Computed values

## CoFe5Mn2(11-20) (space group P-6m2, no. 187), d_slab = 3.7 Å
r²SCAN results
density of states within about 0.2 eV of the Fermi level: 0.715 states/eV per atom
spin polarisation near the Fermi level: -60.34 %
largest spin moment on one atom: 4.208 μB

## TiMn2Sb (space group Fm-3m)
vdW-DF2 results
density of states within about 0.2 eV of the Fermi level: 0.715 states/eV per atom
mean Fermi velocity: 2.147 10⁵ m/s
spin polarisation near the Fermi level: -75.00 %
largest spin moment on one atom: 0.581 μB

## InRh2U2(1 0 0) (space group P4/mbm, no. 127), d_slab = 11.3 Å
GGA-PBEsol results
density of states within about 0.2 eV of the Fermi level: 2.253 states/eV per atom
spin polarisation near the Fermi level: 64.49 %
largest spin moment on one atom: 2.035 μB

## Ca2CuGe2 (space group C2/m), (010) surface, 6.5 Å film
GGA-PBEsol results
density of states within about 0.2 eV of the Fermi level: 0.679 states/eV per atom

## Nb8TaTi2(0 0 1) (space group C2/m, no. 12), d_slab = 12.3 Å
HISS results
density of states within about 0.2 eV of the Fermi level: 0.980 states/eV per atom

## Zr4GeC2As, (11-20) slab, ~8 Å thick
r²SCAN results
density of states within about 0.2 eV of the Fermi level: 0.364 states/eV per atom

## NiPt3 (space group R-3m, no. 166)
HSE03 results
density of states within about 0.2 eV of the Fermi level: 0.539 states/eV per atom
spin polarisation near the Fermi level: 8.86 %
largest spin moment on one atom: 1.333 μB

## Ti4CO(1 1 0) (space group I4_1md, no. 109), d_slab = 4.9 Å
GGA-PBEsol results
density of states within about 0.2 eV of the Fermi level: 1.412 states/eV per atom